DFT results

interstitial H near the interface of amorphous Al2O3 on SnO(001), 0.0 Å into the SnO from interface 1, bonded to 1 O at charge +1, bonded to 1 Sn at charge -1 / TASK (remark: one site in one model; a metastable level in HSE06; includes a wider rearrangement of the stack; the H stays a proton, with its electrons on the stack's own atoms; the same calculation in HSE06 missed its lab check) / transition level above valence band of SnO (0/-1) 0.04 eV